DFT results

tetragonal WAlBa₂O₆ (space group I4/mmm) was studied in r²SCAN+U, where its abs(m_spin) on W (SOC) equals 0.40 μB. Within r²SCAN with spin–orbit coupling, Ca3SnTe4 (space group Cmmm) is found to have a valence-band spin splitting of 0.00 meV, a valence-band spin-splitting coefficient α of 0.00 eV Å, a CB spin splitting of 0.00 meV and a spin-splitting coefficient α for conduction electrons of 0.00 eV Å.